We ran WC on ordered K₀.₅Na₀.₅GaO₂ (space group P1) and found that its total energy with respect to the C2/m-ordered phase is 1.434 meV per atom.